Calculations on a neutral Mg-on-Sr antisite (site 3 of 5) in Sr14CaMg in P4/mmm (32-atom cell) with DFT (r2SCAN) yield an average outward displacement of the defect's nearest neighbors of -0.112 Å and a max. displacement of host atoms of 0.214 Å. With DFT (r2SCAN), we obtain for a neutral missing palladium atom in tetragonal MoPd2 in #139 (periodic cell with 27 atoms) an average outward displacement of the defect's nearest neighbors of -0.025 Å and a max. displacement of host atoms of 0.079 Å. Calculations on a neutral platinum-on-tantalum antisite defect in trigonal TaPtS2Se2 in #156 (periodic cell with 24 atoms) with r²SCAN+rVV10 yield an average outward displacement of the defect's nearest neighbors of -0.026 Å and a max. displacement of host atoms of 0.288 Å. Calculations on a neutral Al-on-Ga antisite (site 2 of 2) in InGa4AlN6 in R3 (24-atom cell) with hybrid DFT (HSE06) yield an average outward displacement of the defect's nearest neighbors of -0.048 Å and a max. displacement of host atoms of 0.061 Å. Calculations on a neutral aluminum-on-gallium antisite defect (site 2 of 3) in orthorhombic Ga2AlSb3 in #25 (periodic cell with 24 atoms) with DFT (r2SCAN) yield an average outward displacement of the defect's nearest neighbors of 0.011 Å and a max. displacement of host atoms of 0.013 Å. Calculations on a neutral missing carbon atom in trigonal ZrNb3CN3 in #156 (periodic cell with 32 atoms) with DFT (r2SCAN) yield an average outward displacement of the defect's nearest neighbors of 0.029 Å and a max. displacement of host atoms of 0.076 Å. Calculations on a neutral tungsten-on-silicon antisite defect (next to 1 Mo, 4 Nb and 5 Si) in orthorhombic ordered NbW0.5Mo0.5Si4 in #35 (periodic cell with 36 atoms) with DFT (r2SCAN) yield an average outward displacement of the defect's nearest neighbors of 0.025 Å and a max. displacement of host atoms of 0.062 Å. Calculations on a neutral missing tantalum atom in rhombohedral Ti2WTa2C5 in #166 (periodic cell with 40 atoms) with DFT (r2SCAN) yield an average outward displacement of the defect's nearest neighbors of 0.057 Å and a max. displacement of host atoms of 0.119 Å.